Simulation summary

Q: What does PET-OMat-S (machine-learned potential) give for rutile HfO2 (P42/mnm, #136) (biaxially strained by +2% in the (001) plane)?
A: The energy relative to the unstrained cell is 11.03 meV/atom and the mean in-plane stress, positive in tension is 6.764 GPa.

Q: What does DFT-PBEsol give for CdZn2SSe2 (Cm, #8) (under uniaxial strain of +2% in the [100] direction)?
A: The energy relative to the unstrained cell is 2.387 meV/atom and the uniaxial stress, positive in tension is 1.678 GPa.

Task: estimate the bond-order (force field) result for sphalerite-type CdSe (biaxially strained by -1% in the (110) plane).
Answer: energy relative to the unstrained cell 1.491 meV/atom and mean in-plane stress, positive in tension -0.913 GPa

Task: estimate the Hartree-Fock result for MgHgZnSe3 (P3m1, #156) (biaxially strained by -2% in the (11-20) plane).
Answer: energy relative to the unstrained cell 6.827 meV/atom and mean in-plane stress, positive in tension -1.946 GPa

Task: estimate the rVV10 result for Cu2Bi2O2SSe (P4mm) (-1.2% uniaxial strain along [001]).
Answer: energy relative to the unstrained cell 0.479 meV/atom and uniaxial stress, positive in tension -0.722 GPa

Q: What does SevenNet-0 (machine-learned potential) give for FeCo4Mn (P6/mmm) (+2.4% uniaxial strain along [0001], other dimensions held)?
A: The energy relative to the unstrained cell is 5.700 meV/atom and the uniaxial stress, positive in tension is 6.760 GPa.

Task: estimate the r2SCAN+rVV10 result for scheelite-type SrMoO4 (I41/a) (+3% biaxial strain in the (100) plane).
Answer: energy relative to the unstrained cell 8.540 meV/atom and mean in-plane stress, positive in tension 3.086 GPa

Q: What does DFT (r2SCAN) give for InAlAsSb (Pmm2) (-1.2% uniaxial strain along [010])?
A: The energy relative to the unstrained cell is 1.077 meV/atom and the uniaxial stress, positive in tension is -1.013 GPa.

Q: What does PET-OMat-S (machine-learned potential) give for ordered Sn0.25Si0.25Ge0.5 (Fmm2, #42) (biaxially strained by +4.5% in the (010) plane)?
A: The energy relative to the unstrained cell is 33.19 meV/atom and the mean in-plane stress, positive in tension is 3.945 GPa.

Task: estimate the SevenNet-0 (machine-learned potential) result for Sr6Ag3AlSn2 (C2, #5) (under uniaxial strain of +2% in the [001] direction).
Answer: energy relative to the unstrained cell 1.281 meV/atom and uniaxial stress, positive in tension 0.602 GPa

Task: estimate the MACE-MPA-0 (machine-learned potential) result for HgCd4STe4 (R3m) (-0.8% biaxial strain in the (0001) plane).
Answer: energy relative to the unstrained cell 0.936 meV/atom and mean in-plane stress, positive in tension -0.546 GPa

Task: estimate the SevenNet-l3i5 (machine-learned potential) result for PdMn7 (Fm-3m, #225) (biaxially strained by -2% in the (001) plane).
Answer: energy relative to the unstrained cell 6.631 meV/atom and mean in-plane stress, positive in tension -5.098 GPa

Task: estimate the DFT (r2SCAN) result for RbTlCuAuI4 (C2, #5) (under uniaxial strain of +0.5% in the [100] direction).
Answer: energy relative to the unstrained cell 0.059 meV/atom and uniaxial stress, positive in tension 0.095 GPa

Q: What does DFT (r2SCAN) give for InGaPSb (Pmm2) (+1.5% uniaxial strain along [100])?
A: The energy relative to the unstrained cell is 1.578 meV/atom and the uniaxial stress, positive in tension is 1.236 GPa.

Task: estimate the Stillinger-Weber (force field) result for ordered Zn0.5Hg0.5Se0.25Te0.75 (P3m1, #156) ((10-10) plane strained biaxially by -2.4%, remaining dimensions unchanged).
Answer: energy relative to the unstrained cell 12.10 meV/atom and mean in-plane stress, positive in tension -2.881 GPa

Task: estimate the Hartree-Fock result for ordered In0.5Ga0.5P0.25As0.75 (R3m, #160) (biaxially strained by +2% in the (10-10) plane).
Answer: energy relative to the unstrained cell 10.79 meV/atom and mean in-plane stress, positive in tension 3.158 GPa

Task: estimate the rev-vdW-DF2 result for Sr2TeBr2 (R-3m, #166) (under uniaxial strain of +0.75% in the [0001] direction).
Answer: energy relative to the unstrained cell 0.094 meV/atom and uniaxial stress, positive in tension 0.117 GPa

Q: What does MACE-MPA-0 (machine-learned potential) give for InGa2AsSb2 (P3m1) (-1.5% biaxial strain in the (10-10) plane)?
A: The energy relative to the unstrained cell is 3.651 meV/atom and the mean in-plane stress, positive in tension is -1.310 GPa.

Task: estimate the r2SCAN+D3(BJ) result for GaAl2P2As (I-4m2) (+3% biaxial strain in the (001) plane).
Answer: energy relative to the unstrained cell 15.16 meV/atom and mean in-plane stress, positive in tension 3.726 GPa

Task: estimate the DFT (r2SCAN) result for Ba2Sn3O8 (C2/m, #12) ((001) plane strained biaxially by +1.5%, remaining dimensions unchanged).
Answer: energy relative to the unstrained cell 4.869 meV/atom and mean in-plane stress, positive in tension 3.101 GPa

Task: estimate the DFT-PBEsol result for ordered Ge0.5Si0.5C (R3m, #160) (shear strain of +1.2% between the [1-100] and [0001] directions).
Answer: energy relative to the unstrained cell 0.562 meV/atom and shear stress 1.293 GPa

Q: What does r2SCAN+SOC give for TlTeS (P1) (+2.25% biaxial strain in the (001) plane, other dimensions held)?
A: The energy relative to the unstrained cell is 3.209 meV/atom and the mean in-plane stress, positive in tension is 0.676 GPa.

Q: What does GFN1-xTB (tight binding) give for Cu (Fm-3m, #225) (under uniaxial strain of -2% in the [001] direction)?
A: The energy relative to the unstrained cell is 0.417 meV/atom and the uniaxial stress, positive in tension is -0.477 GPa.

Q: What does CHGNet 0.3.0 (machine-learned potential) give for IrN2 (P21/c) (+2.4% biaxial strain in the (010) plane, other dimensions held) (remark: doubtful)?
A: The energy relative to the unstrained cell is 19.25 meV/atom and the mean in-plane stress, positive in tension is 12.25 GPa.